Calculated properties

ZnSn₂O₂(PO₄)₂ (No. 43) by r2SCAN → atomic volume 12.5 Å³ per atom
Cr₄AlSi (No. 123) by r2SCAN → atomic volume 12.6 Å³ per atom
Ba₃Ga₂Al₄ (No. 187) by r2SCAN → atomic volume 30.5 Å³ per atom
BaCaBi4O8 (R3m) by r2SCAN → atomic volume 18.3 Å³ per atom
Na6Hf2O7 (P-1) by r2SCAN → atomic volume 12.9 Å³ per atom
Ti₄Ir₃Cu (No. 69) by r2SCAN → atomic volume 14.7 Å³ per atom
Tl₃RhCl₇ (No. 8) by r²SCAN+rVV10 → atomic volume 26.7 Å³ per atom
Ti6Sn2As (P-62m) by r2SCAN → atomic volume 17.9 Å³ per atom
Fe₆BP₂ (No. 189) by r2SCAN → atomic volume 10.4 Å³ per atom
K2TlScF6 (R-3) by r2SCAN → atomic volume 18.4 Å³ per atom
BeS (beryllium monosulfide) (No. 164) by r²SCAN+rVV10 → atomic volume 15.8 Å³ per atom
Rb₂CuCl₂F₄ (No. 139) by r2SCAN → atomic volume 18.6 Å³ per atom
CaNi₃RhC (No. 191) by r2SCAN → atomic volume 12.6 Å³ per atom
Sr₂Pt₃CuAl₄ (No. 115) by r2SCAN → atomic volume 19.6 Å³ per atom
TiTa₆W₂ (No. 12) by r2SCAN → atomic volume 17.4 Å³ per atom
Sr2CuAu3As4 (P-4m2) by r2SCAN → atomic volume 21.4 Å³ per atom